Simulation summary

According to r2SCAN, trigonal Ag3In2 [P-3m1] has a volume of 21.1 Å³/atom. According to LMBJ, CdHgZn2Te4 [Pm] has a hole mass (harmonic mean over directions) of 0.294 m_e.